First-principles data

CrB in Cmcm, (001) surface, 5.8 Å film; PBEsol (remark: doubtful); work function: 4.7 eV [measured: CrB (Cmcm): work function = 3 eV (thermionic emission)]
Ga6As3PN2 in P1; r2SCAN+rVV10 (remark: doubtful); hole mass (harmonic mean over directions): 0.468 m_e
(11-20) 2H-MnBaO3 surface in P6_3/mmc, 5.8 Å thin film; PBE (remark: not the ground state); largest spin moment on one atom: 2.370 μB
Co2FeAl in Fm-3m; PBE (remark: doubtful); density of states within about 0.2 eV of the Fermi level: 0.271 states/eV per atom; spin polarisation near the Fermi level: 53.46 %
Sn5MgO6 in Pmm2, atomically thin sheet, 1 ML; r2SCAN+D3(BJ) (remark: doubtful); hole mass (harmonic mean over directions): 4.334 m_e
(11-20) 2H-CuScO2 surface in P6_3/mmc, 4.8 Å thin film; r²SCAN; surface energy: 1.3 J/m²
Ti2ZrSr3O9 in P-3, Nb substituting for Ti, substitution level 1/6; SevenNet-l3i5 (machine-learned potential); substitution energy: 1.6 eV
Sb2Te3, atomically thin sheet; PBE; mean electron mass: 0.11 electron masses
TiSi3C4 in Pmm2, neutral vacant Si site (site 2 of 2), 32-atom supercell; PBEsol; mean outward shift of the defect site's first shell of neighbours: -0.108 Å; largest shift of a host atom: 0.670 Å
niningerite (MgS), neutral Mg interstitial, 54-atom supercell; PBE0; calculated widest gap near the Fermi level: 3.372 eV; calculated gap between filled and empty levels: 1.062 eV; largest spin moment on one atom: 0.069 μB
MgSiO3 in R3c, (11-20) surface, 4.8 Å film; rigid-ion Morse (force field); surface energy: 1.7 J/m²
MgZn3O4 in P3m1, neutral Li interstitial, 32-atom cell; PBEsol; largest shift of a host atom: 0.132 Å